Calculated properties

Hf2ZnN (P63/mmc), (10-11) surface / r²SCAN / work function φ: 3.76 eV
CuRu<sub>4</sub>Ta<sub>3</sub> (No. 47), (1 1 2) surface / r²SCAN / work function φ: 4.77 eV
CeO<sub>5</sub>V<sub>2</sub> (No. 55), (0 2 1) surface / r²SCAN / work function φ: 3.81 eV
NaS<sub>3</sub>Sc<sub>2</sub> (No. 164), (10-12) surface / r²SCAN / work function φ: 3.11 eV
MgZr<sub>8</sub> (No. 63), (0 6 1) surface / r²SCAN / work function φ: 3.70 eV
Li3ZnAl2 (P21/m), (001) surface / r²SCAN / work function φ: 3.95 eV
HfN<sub>5</sub>Zr<sub>5</sub> (No. 12), (2 0 1) surface / r²SCAN / work function φ: 2.57 eV
HfN<sub>2</sub>Y (No. 166), (10-14) surface / r²SCAN / work function φ: 1.61 eV
AlU (No. 63), (0 0 1) surface / r²SCAN / work function φ: 3.65 eV
CInNbV (No. 164), (10-10) surface / GGA-PBEsol / work function φ: 4.16 eV
Cu<sub>2</sub>Sb<sub>2</sub>Y (No. 129), (1 1 3) surface / r2SCAN+rVV10 / work function φ: 4.07 eV
LaPd<sub>3</sub>S<sub>4</sub> (No. 223), (1 1 1) surface / r²SCAN / work function φ: 4.38 eV
Al<sub>2</sub>NOTi<sub>4</sub> (No. 164), (0001) surface / r²SCAN / work function φ: 4.64 eV
Dy3TlS (Pnma), (102) surface / r2SCAN+rVV10 / work function φ: 3.69 eV
Fe4Co3 (R-3m), (10-17) surface / r²SCAN / work function φ: 4.86 eV
HfAg3 (Pmmn), (011) surface / r²SCAN / work function φ: 4.48 eV